r²SCAN predicts that cubic NaAg6O8 in Fm-3m has a net spin moment of 0.00 μB per atom.
r²SCAN predicts that orthorhombic NaAlVF6 in Imma has a mean atomic volume of 14.0 Å³ per atom.
r²SCAN gives hexagonal AlF3 in P-62c a net spin moment of 0.00 μB per atom.
r²SCAN+rVV10 predicts that wurtzite CoO has a net spin moment of 0.00 μB per atom.
r²SCAN gives monoclinic VMnB8 in P2/m a mean atomic volume of 7.4 Å³ per atom.
r²SCAN gives Na2ZnF6 in Fm-3m a largest atomic magnetic moment of 0.44 μB, a saturation magnetization of 0.00 T and an energetic preference for ferromagnetism over the lowest-lying alternative ordering of -13 meV per magnetic atom.
G₀W₀@r²SCAN gives rhombohedral Sc3RhO6 in R-3 (start: r²SCAN) a min. Eg^dir (G0W0, r2SCAN start) of 3.82 eV and an Eg,dir − Eg (G0W0 on r2SCAN) of 0.00 eV.
r²SCAN gives tetragonal CaCo2P2 in I4/mmm (spin-paired calculation) a mean atomic volume of 13.8 Å³ per atom.
r²SCAN+U gives cubic Rb2MnVF6 in Fm-3m a ρ of 4.34 g/cm³ and a formation energy with respect to competing phases of 2 meV/atom.
Experiment gives MnO2 (P42/mnm) a bulk modulus of 260 GPa (pyrolusite, isothermal). r²SCAN predicts that rutile MnO2 has a bulk modulus of 256 GPa.
r²SCAN gives tetragonal LaOs2As2 in I4/mmm a net spin moment of 0.00 μB per atom.
r²SCAN gives tetragonal ZnBe4S5 in I-4 a bulk modulus of 93 GPa.